Compound; Symmetry; Functional; Result
trigonal InSnTe₃; P3̄1m; rVV10; "C33 29.36 GPa; C44 4.60 GPa; Poisson's ratio (Voigt–Reuss–Hill average) 0.329"
tetragonal Pd₄AuCu; P4/mmm; DFT (PBEsol); "C33 220.1 GPa; C44 85.28 GPa; orientationally averaged unscreened plasma frequency 5.822 eV; ωp (basal plane) 6.023 eV; c-axis Drude plasma frequency 5.397 eV; bulk resistivity × MFP, directional mean 7.229 10⁻¹⁶ Ω m²"
CaCu3Si; I4mm; DFT (PBEsol); "C33 117.5 GPa; C44 31.89 GPa; orientationally averaged unscreened plasma frequency 5.638 eV; ωp (basal plane) 5.473 eV; c-axis Drude plasma frequency 5.956 eV; bulk resistivity × MFP, directional mean 11.22 10⁻¹⁶ Ω m²"
rhombohedral Na₂BaSnBr₆; R3; DFT (PBEsol); "C33 19.92 GPa; C44 7.33 GPa; Poisson's ratio (Voigt–Reuss–Hill average) 0.358; speed of sound (longitudinal, polycrystalline) 2.503 km s⁻¹; transverse elastic wave velocity in the polycrystal 1.178 km s⁻¹; θD^el 122.3 K"
trigonal CsK₂F₃; P3̄m1; DFT (PBEsol); "C33 45.79 GPa; C44 19.50 GPa; Poisson's ratio (Voigt–Reuss–Hill average) 0.283; speed of sound (longitudinal, polycrystalline) 3.795 km s⁻¹; transverse elastic wave velocity in the polycrystal 2.088 km s⁻¹; θD^el 250.7 K"
tetragonal Ca₄GeTe₅; I4/mmm; DFT (PBEsol); "C33 101.4 GPa; C44 17.51 GPa; Poisson's ratio (Voigt–Reuss–Hill average) 0.241; speed of sound (longitudinal, polycrystalline) 4.042 km s⁻¹; transverse elastic wave velocity in the polycrystal 2.360 km s⁻¹; θD^el 250.3 K"
tetragonal SrPd₂GeP; I4mm; DFT (PBEsol); "C33 161.9 GPa; C44 56.84 GPa; orientationally averaged unscreened plasma frequency 4.680 eV; ωp (basal plane) 4.150 eV; c-axis Drude plasma frequency 5.591 eV; bulk resistivity × MFP, directional mean 13.63 10⁻¹⁶ Ω m²"
hexagonal LiBa₂CuSb₂; P6̄m2; DFT (PBEsol); "C33 58.21 GPa; C44 29.49 GPa; Poisson's ratio (Voigt–Reuss–Hill average) 0.217; speed of sound (longitudinal, polycrystalline) 3.774 km s⁻¹; transverse elastic wave velocity in the polycrystal 2.269 km s⁻¹; θD^el 242.7 K"
rhombohedral Ca₂Pt₃Sb; R3̄m; DFT (PBEsol); "C33 221.3 GPa; C44 42.09 GPa; orientationally averaged unscreened plasma frequency 5.071 eV; ωp (basal plane) 3.917 eV; c-axis Drude plasma frequency 6.815 eV; bulk resistivity × MFP, directional mean 14.74 10⁻¹⁶ Ω m²"
tetragonal Fr₂ZnH₄; I4/mmm; SOGGA; "C33 26.94 GPa; C44 10.25 GPa; Poisson's ratio (Voigt–Reuss–Hill average) 0.168; speed of sound (longitudinal, polycrystalline) 2.326 km s⁻¹; transverse elastic wave velocity in the polycrystal 1.470 km s⁻¹; θD^el 184.3 K"
NaSnAs; P63mc; rev-vdW-DF2; "C33 34.51 GPa; C44 13.49 GPa; Poisson's ratio (Voigt–Reuss–Hill average) 0.248"
Ti2AuC; P63/mmc; DFT (PBEsol); "C33 334.0 GPa; C44 62.58 GPa; Poisson's ratio (Voigt–Reuss–Hill average) 0.326; speed of sound (longitudinal, polycrystalline) 5.357 km s⁻¹; transverse elastic wave velocity in the polycrystal 2.724 km s⁻¹; θD^el 381.7 K"
trigonal Ti₂CrN; P3̄m1; DFT (PBEsol); "C33 288.6 GPa; C44 37.18 GPa; maximum phonon frequency at Γ (simulation cell) 589.8 cm^-1; largest single-site spin moment (m_max) 1.799 μ_B; Poisson's ratio (Voigt–Reuss–Hill average) 0.307; speed of sound (longitudinal, polycrystalline) 6.653 km s⁻¹"
rhombohedral Al₆WO₁₂; R3̄; DFT (PBEsol); "C33 360.4 GPa; C44 145.2 GPa; Poisson's ratio (Voigt–Reuss–Hill average) 0.279; speed of sound (longitudinal, polycrystalline) 8.635 km s⁻¹; transverse elastic wave velocity in the polycrystal 4.779 km s⁻¹; θD^el 759.5 K"
hexagonal SrPt₆B₂; P6/mmm; DFT (PBEsol); "C33 407.5 GPa; C44 17.37 GPa; Poisson's ratio (Voigt–Reuss–Hill average) 0.382"
trigonal Zr₃Nb₂MoN₆; P3m1; DFT (PBEsol); "C33 546.7 GPa; C44 85.76 GPa; Poisson's ratio (Voigt–Reuss–Hill average) 0.319; speed of sound (longitudinal, polycrystalline) 7.579 km s⁻¹; transverse elastic wave velocity in the polycrystal 3.909 km s⁻¹; θD^el 586.8 K"
hexagonal Ti₆InSb₂; P6̄2m; DFT (PBEsol); "C33 141.2 GPa; C44 57.42 GPa; Poisson's ratio (Voigt–Reuss–Hill average) 0.341; speed of sound (longitudinal, polycrystalline) 5.239 km s⁻¹; transverse elastic wave velocity in the polycrystal 2.573 km s⁻¹; θD^el 325.6 K"
tetragonal Ag₂CdSiTe₄; I4̄2m; r2SCAN meta-GGA; "C33 56.40 GPa; C44 19.72 GPa; Poisson's ratio (Voigt–Reuss–Hill average) 0.352; speed of sound (longitudinal, polycrystalline) 3.361 km s⁻¹; transverse elastic wave velocity in the polycrystal 1.607 km s⁻¹; θD^el 170.2 K"
tetragonal Sc₄TiC₄; I4/m; DFT (PBEsol); "C33 300.9 GPa; C44 67.96 GPa; Poisson's ratio (Voigt–Reuss–Hill average) 0.257; speed of sound (longitudinal, polycrystalline) 7.885 km s⁻¹; transverse elastic wave velocity in the polycrystal 4.512 km s⁻¹; θD^el 630.0 K"
tetragonal CaB₂C₂; I4/mcm; r2SCAN meta-GGA; "C33 151.8 GPa; C44 60.10 GPa; Poisson's ratio (Voigt–Reuss–Hill average) 0.209; speed of sound (longitudinal, polycrystalline) 10.20 km s⁻¹; transverse elastic wave velocity in the polycrystal 6.185 km s⁻¹; θD^el 926.1 K"
tetragonal Sc₃AuGa₂; P4/mmm; DFT (PBEsol); "C33 118.9 GPa; C44 64.01 GPa; orientationally averaged unscreened plasma frequency 3.276 eV; ωp (basal plane) 3.536 eV; c-axis Drude plasma frequency 2.681 eV; bulk resistivity × MFP, directional mean 16.54 10⁻¹⁶ Ω m²"
trigonal BaSrCu₂As₂; P3̄m1; DFT (PBEsol); "C33 85.65 GPa; C44 37.77 GPa; Poisson's ratio (Voigt–Reuss–Hill average) 0.233; speed of sound (longitudinal, polycrystalline) 4.375 km s⁻¹; transverse elastic wave velocity in the polycrystal 2.581 km s⁻¹; θD^el 299.9 K"
rhombohedral Ca₂GeI₆; R3̄m; HSE06+D3(BJ); "C33 26.25 GPa; C44 7.93 GPa; Poisson's ratio (Voigt–Reuss–Hill average) 0.262"
tetragonal ScV₃Ru₄; P4/mmm; DFT (PBEsol); "C33 384.8 GPa; C44 92.91 GPa; Poisson's ratio (Voigt–Reuss–Hill average) 0.320; speed of sound (longitudinal, polycrystalline) 6.402 km s⁻¹; transverse elastic wave velocity in the polycrystal 3.295 km s⁻¹; θD^el 459.1 K"
tetragonal Ga₂GeTe; I4̄2d; DFT-LDA; "C33 88.67 GPa; C44 41.68 GPa; Poisson's ratio (Voigt–Reuss–Hill average) 0.252; speed of sound (longitudinal, polycrystalline) 4.257 km s⁻¹; transverse elastic wave velocity in the polycrystal 2.450 km s⁻¹; θD^el 274.9 K"
tetragonal Cd₄Co; I4/m; DFT (PBEsol); "C33 138.0 GPa; C44 50.67 GPa; Poisson's ratio (Voigt–Reuss–Hill average) 0.364; speed of sound (longitudinal, polycrystalline) 3.240 km s⁻¹; transverse elastic wave velocity in the polycrystal 1.499 km s⁻¹; θD^el 191.5 K"
Cu3BS4; I-42m; DFT (PBEsol); "C33 153.1 GPa; C44 46.61 GPa; Poisson's ratio (Voigt–Reuss–Hill average) 0.345; speed of sound (longitudinal, polycrystalline) 5.976 km s⁻¹; transverse elastic wave velocity in the polycrystal 2.905 km s⁻¹; θD^el 391.4 K"
trigonal Hf₂S₂SeTe; P3m1; rVV10; "C33 43.01 GPa; C44 10.12 GPa; Poisson's ratio (Voigt–Reuss–Hill average) 0.241"
tetragonal LuIrSi₃; I4mm; HSE06 hybrid DFT; "C33 271.8 GPa; C44 63.38 GPa; Poisson's ratio (Voigt–Reuss–Hill average) 0.304; speed of sound (longitudinal, polycrystalline) 5.099 km s⁻¹; transverse elastic wave velocity in the polycrystal 2.703 km s⁻¹; θD^el 352.5 K"
tetragonal Ba₂MgS₂Cl₂; I4/mmm; DFT (PBEsol); "C33 75.52 GPa; C44 11.03 GPa; maximum phonon frequency at Γ (simulation cell) 387.3 cm^-1; Poisson's ratio (Voigt–Reuss–Hill average) 0.302; speed of sound (longitudinal, polycrystalline) 4.200 km s⁻¹; transverse elastic wave velocity in the polycrystal 2.239 km s⁻¹"
tetragonal La₂PdZnAs₂O₂; P4̄m2; DFT (PBEsol); "C33 88.73 GPa; C44 35.71 GPa; Poisson's ratio (Voigt–Reuss–Hill average) 0.317; speed of sound (longitudinal, polycrystalline) 4.253 km s⁻¹; transverse elastic wave velocity in the polycrystal 2.204 km s⁻¹; θD^el 279.8 K"
tetragonal Nb₂Au; I4/mcm; DFT (PBEsol); "C33 322.4 GPa; C44 91.94 GPa; orientationally averaged unscreened plasma frequency 3.622 eV; ωp (basal plane) 3.473 eV; c-axis Drude plasma frequency 3.903 eV; bulk resistivity × MFP, directional mean 13.69 10⁻¹⁶ Ω m²"